* clean copper (111) surface, ordered monolayer of the phosphonic acid C11H23O3P (R-PO(OH)2 → RPO3H* + ½ H2, R = undec-10-enyl), 4.55 molecules per nm², 1 per cell: optB88-vdW on rev-vdW-DF2 geometries (remark: this kind of calculation missed its lab check; such changes were mostly too negative; noisy by about 0.05 eV) work function shift ΔΦ on coating -0.62 eV